Computed values

- alpha-Al2O3 (R-3c), Mo on Al's site, charge +2, spin 1/2, about C1 symmetry, nucleus: Mo with 6 O at 1.81 to 2.02 Å, part of the defect and with the most spin: PBEsol on HSE06 geometries (remark: not checked against measurements) molybdenum-95 NQCC -6.57 MHz